Computed values

| compound | symmetry | system | method | remark | surface energy per unit area [J/m2] |
|---|---|---|---|---|---|
| Cr2AlC MAX phase | P63/mmc | (10-12) surface, no spin | DFT (LDA) | - | 2.8 |
| MnFeB | Fmmm | (001) surface | DFT-r2SCAN | - | 2.8 |
| Ti3SbN | Cmcm | (010) surface | DFT-r2SCAN | - | 1.3 |
| Mn3InC | Pm-3m | (111) surface | DFT-r2SCAN | - | 1.6 |
| NbW | Cmmm | (112) surface | DFT-r2SCAN | - | 3.2 |
| Ir2GaSn2 | P63/mmc | (0001) surface | DFT-r2SCAN | - | 0.7 |
| Tl2CdBr2Cl2 | I4/mmm | (210) surface | r2SCAN+rVV10 | - | 0.3 |
| ScPt6Sb | P4/mmm | (113) surface | r2SCAN+rVV10 | - | 1.8 |
| β-gallium oxide hydroxide | Pmn21 | (001) surface | r2SCAN+rVV10 | - | 1.1 |
| La8Sc7RhO24 | P-1 | (11-1) surface | DFT-r2SCAN | - | 1.4 |
| PbAc4Te3 | I4/mmm | (105) surface | r2SCAN+rVV10 | - | 0.8 |
| Ba3Bi2MgO9 | P63/mmc | (10-13) surface | r2SCAN+rVV10 | may be polar | 1.2 |
| β-gallium sesquiselenide | - | (13-3) surface | DFT-r2SCAN | - | 0.5 |
| Ti8ON7 | Fm-3m | (100) surface | r2SCAN+rVV10 | - | 1.8 |
| Nb3GaC2 | P63/mmc | (10-11) surface | DFT-r2SCAN | - | 2.2 |
| FeTa2S6 | Cm | (010) surface, non-spin-polarized | r2SCAN+rVV10 | - | 1.3 |
| TiRe | Pm-3m | (110) surface | DFT-r2SCAN | - | 2.9 |
| Ni2Sn | P63/mmc | (10-10) surface, no spin | r2SCAN+rVV10 | perhaps lowered by a distortion | 1.6 |
| Fe4CoAl2 | R-3m | (01-18) surface | DFT-r2SCAN | - | 2.2 |
| CsDyBeTe3 | Cmcm | (011) surface | DFT-r2SCAN | - | 0.3 |
| G-phase Mg6Ni16Si7 | - | (211) surface, non-spin-polarized | DFT-r2SCAN | - | 2.0 |
| Ba2Nd2Cu2Ti2O11 | P4/mmm | (103) surface | DFT-r2SCAN | may be polar | 1.2 |
| Cu2InS3 | Fdd2 | (111) surface | DFT-r2SCAN | - | 0.5 |
| UNbC2 | R-3m | (10-14) surface | DFT-PBEsol | - | 1.9 |
| SrAgBi | P63/mmc | (10-11) surface | r2SCAN+rVV10 | - | 0.7 |
| HfGe | Immm | (110) surface | DFT-r2SCAN | - | 1.1 |
| Ti6O2N | P-31m | (10-11) surface | DFT-r2SCAN | - | 2.2 |
| Ag2InTe3 | Cc | (110) surface | r2SCAN+rVV10 | - | 0.4 |
| Hf3NiSi3 | C2/m | (001) surface, non-spin-polarized | DFT-r2SCAN | - | 1.9 |
| NaCaLuF6 | P3 | (11-21) surface | DFT-r2SCAN | - | 0.8 |
| rubidium platinocyanide (Rb2Pt(CN)4) | P21/c | (10-3) surface | r2SCAN+rVV10 | - | 0.2 |
| Zr6Ti4Al3Sb3 | P-62m | (10-11) surface | DFT-r2SCAN | - | 1.8 |